Computed values

Ir2Pd3 in Immm, #71, sheared by +2.4% between the [001] and [100] axes
functional: MACE-MPA-0 (machine-learned potential)
E_strain: 1.508 meV per atom
stress in shear: 1.360 GPa

MgZn4O5 in C2/m, #12, +2.25% uniaxial deformation along [001], cell otherwise fixed
functional: r2SCAN+D4
E_strain: 4.916 meV per atom
stress along the uniaxial loading direction (positive for tension): 7.260 GPa